perovskite (BaTiO3)_8 cell with N occupying 1 and F occupying 1 of the O positions, lowest-energy config. found, stress = 0, SG Cm, pseudocubic a ≤ b ≤ c | DFT-LDA (remark: not checked against measurements) | lattice constant a 3.926 Å | lattice constant b 3.926 Å | lattice constant c 4.018 Å | volume per formula unit 61.92 Å³ | mean bond angle at the anions that join octahedra 175.0 degrees
anatase TiO2 with 1 Ti replaced by Si in a supercell of 8 formula units, (101) film at -2% biaxial strain, space group Cm, the ideal anatase cell's axes | r²SCAN+rVV10 (remark: not checked against measurements) | lattice constant a 3.769 Å | lattice constant b 3.657 Å | lattice constant c 9.381 Å | volume per formula unit 32.29 Å³ | largest deviation of a cell angle from 90° 2.5 degrees
h-BN-like GaN with 16.7% Y substitution on the cation sublattice, layers constrained to be planar, -3% biaxial strain relative to the wurtzite phase's (0001) plane, one Ga40Y8N48 SQS cell | GGA-PBEsol (remark: not checked against measurements) | lattice constant a 3.189 Å | lattice constant c 5.777 Å
Ca-substituted perovskite SrTiO3 (4 Ca on Sr sites per 8 formula units), single quasirandom Pm structure, (110) thin film at a biaxial misfit strain of -2%, pseudocubic lattice parameters a ≤ b | r²SCAN+rVV10 (remark: not checked against measurements; for one orientation of the dopants) | lattice constant a 3.838 Å | lattice constant b 3.875 Å | lattice constant c 3.790 Å | volume per formula unit 56.34 Å³